{"compound": "wurtzite ZnO", "space_group": "P63mc", "system": "Co on Zn's site, charge +1, spin 2, about Cs symmetry", "method": "HSE06", "net spin on all the Co atoms [electrons]": 3.15, "net spin on all the O atoms [electrons]": 0.80, "net spin on all the Zn atoms [electrons]": 0.05}
{"compound": "wurtzite gallium(III) nitride", "space_group": "P63mc", "system": "Co interstitial defect, charge +2, spin 3/2, about C3v symmetry", "method": "HSE06", "net spin on all the Co atoms [electrons]": 2.53, "net spin on all the Ga atoms [electrons]": 0.04, "net spin on all the N atoms [electrons]": 0.43}
{"compound": "IGZO", "space_group": "P2/m", "system": "Co-on-Ga substitution, Ga and Zn ordered in rows, charge 0, spin 2, about Cs symmetry", "method": "HSE06", "net spin on all the Co atoms [electrons]": 3.17, "net spin on all the Ga atoms [electrons]": 0.01, "net spin on all the In atoms [electrons]": 0.00, "net spin on all the O atoms [electrons]": 0.79, "net spin on all the Zn atoms [electrons]": 0.03}
{"compound": "m-hafnia", "system": "Co interstitial defect, charge +3, spin 1, about Ci symmetry", "method": "r2SCAN on HSE06 geometries", "net spin on all the Co atoms [electrons]": 1.76, "net spin on all the Hf atoms [electrons]": 0.00, "net spin on all the O atoms [electrons]": 0.24}